With r²SCAN+rVV10, we obtain for the reaction Y-O-H* + SiH3(NiPr2) → Y-O-SiH3* + HNiPr2 (next cycle's ligand exchange; following O-H* + YCp3 → O-Y(C5H5)2* + CpH and then O-Y(C5H5)2* + H2O → O-Y(C5H5)(OH)* + CpH and then O-Y(C5H5)(OH)* + H2O → O-Y(OH)2* + CpH; the grafted Y is bonded to three O and one OH of the surface) on OH-terminated α-cristobalite SiO2(101) with 4.9 OH nm⁻² as single silanols (1.63 nm² cell) (remark: a surface group had already gained or lost an atom, unlike in the equation; the reference surface relaxed to a lower form; the starting fragment isn't quite the equation's) a length of the new Si-O bond in the product of 1.61 Å.
With r²SCAN+rVV10, we obtain for the reaction O-H* + SiH(NMe2)3 → O-SiH(NMe2)2* + HNMe2 (first ligand exchange) on hydroxylated monoclinic HfO2(-111) with 2.3 terminal OH, 2.3 bridging OH and 2.3 H2O per nm² (1.31 nm² cell) a length of the new Si-O bond in the product of 1.63 Å.